First-principles data

At the DFT (LDA) level, the (001) surface of TiNb4C4 [I4/m] (film 6.7 angstroms in thickness) shows a theoretical energy gap of 0.0 eV. According to HISS, Sr2Pt2Sn [C2/c] has a theoretical energy gap of 0.0 eV. At the DFT-HSE06 level, the (11-20) surface of Mo2C [R-3m] (film 8.9 angstroms in thickness) shows a theoretical energy gap of 0.0 eV. In the lab, bulk Mo2C (phase not stated) shows a band gap of 0 eV (a metal, no gap). According to DFT-r2SCAN, MnFeTi3O8 [Cm] (remark: not the ground state; doubtful: the gap is so narrow that the bands may be crossed or inverted) has a theoretical energy gap of 0.1 eV. According to r²SCAN+D3(BJ), the (101) surface of CaMg5Y4 [P4/mmm] (film 11.1 angstroms in thickness) has a theoretical energy gap of 0.0 eV. According to DFT (LDA), the (100) surface of LiSr2RuO6 [I4/m] (film 8.2 angstroms in thickness) has a theoretical energy gap of 0.0 eV. According to DFT-HSE06, a (010) film of CuP4 (about 7 Å thick) has a theoretical energy gap of 0.0 eV. According to DFT-HSE06, the (001) surface of NbCoSi [P4/nmm] (film 12.3 angstroms in thickness) has a theoretical energy gap of 0.0 eV. According to DFT-HSE06, the (11-20) surface of ScRu2CoGa4 [R-3m] (film 4.2 angstroms in thickness) has a theoretical energy gap of 0.0 eV. According to DFT-HSE06, Mg5La4Y [P4/mmm] has a theoretical energy gap of 0.0 eV. At the OFR2 level, La8Ag2Al [C2/m] shows a theoretical energy gap of 0.0 eV. At the DFT-HSE06 level, half-Heusler HfPtPb shows a theoretical energy gap of 1.0 eV. According to HSE12s, the (110) surface of Y4HfN5 [I4/m] (film 10.7 angstroms in thickness) has a theoretical energy gap of 0.0 eV. At the DFT-r2SCAN level, the (11-20) surface of Ni2AgCuIn2 [P3m1] (6.5 Å film) shows a theoretical energy gap of 0.0 eV. According to DFT-HSE06, the (010) surface of SnZnO2 [Pm] (film 5.1 angstroms in thickness) has a theoretical energy gap of 2.2 eV. At the HSEsol level, WMoIrAg [Pmma] shows a theoretical energy gap of 0.0 eV. According to DFT-HSE06, BiSb7O12 [P1] has a theoretical energy gap of 3.1 eV. According to HSE12, the (11-20) surface of MgCdHg2Te4 [R3m] (9.2 Å film) has a theoretical energy gap of 2.0 eV. According to HSE03, RhAg2Zn3 [P4/mmm] has a theoretical energy gap of 0.0 eV. According to HSEsol, the (11-20) surface of Sr2CuO2Br [R-3m] (film 4.0 angstroms in thickness) has a theoretical energy gap of 3.0 eV. According to DFT (LDA), MgTiZn2 [Fm-3m] has a theoretical energy gap of 0.0 eV. According to HSEsol, the (100) surface of Ag2GeSTe2 [Cmc2_1] (film 6.5 angstroms in thickness) has a theoretical energy gap of 1.6 eV. According to DFT-HSE06, the (110) surface of Tl2Pb2Se3 [C2/m] (film 4.1 angstroms in thickness) has a theoretical energy gap of 1.8 eV. According to DFT-HSE06, the (10-10) surface of Rb3HCl2 [P-3m1] (11.7 Å film) has a theoretical energy gap of 3.3 eV.